First-principles data

When BiLi3O4 [I-43m, No. 217] is calculated with DFT-r2SCAN, the average volume per atom is 10 Å^3/atom.
When VZr3S3Se5 [P3m1, No. 156] is calculated with r2SCAN+D3(BJ), the spin polarization near the Fermi level is 19.60 % and the largest on-site spin moment is 1.417 Bohr magnetons.